wurtz-stannite Ag2CdS4Si by HSE06 hybrid DFT → magnetic moment 0.00 μB/atom
tetragonal AlCuGeS4 [I-4] by r2SCAN meta-GGA → magnetic moment 0.00 μB/atom